Simulation summary

Compound & Theory & Remark & Rate constant k(25 °C) per path for descent of the step by the exchange mechanism [s⁻¹] & Rate constant k(100 °C) per path for descent of the step by the exchange mechanism [s⁻¹] & Rate constant k(250 °C) per path for descent of the step by the exchange mechanism [s⁻¹] & Rate constant k(400 °C) per path for descent of the step by the exchange mechanism [s⁻¹] \\
\hline
single Au adatom at an A step (with a square microfacet) of Ti(0001) & transition-state theory on r²SCAN+rVV10 with PBEsol's prefactor & this method missed its lab check on barriers; the prefactor is assumed, and may be tenfold off & 2e+08 & 1.2e+09 & 9.5e+09 & 3e+10 \\